First-principles data

binary-encounter-Bethe (BEB) theory on G0W0 levels//ωB97X-D3(BJ) run on gaseous AlMe2(O2CH), name: (formato)dimethylaluminium (remark: this method missed its lab check) finished: maximum total electron ionization cross section σ_max = 14.1 Å²
binary-encounter-Bethe (BEB) theory on G0W0 levels//ωB97X-D3(BJ) run on gaseous OsF4, name: osmium tetrafluoride (remark: not checked against measurements; a ground state's spin is unsure) finished: maximum total electron ionization cross section σ_max = 9.53 Å², electron energy at the peak of the ionisation cross section = 110 eV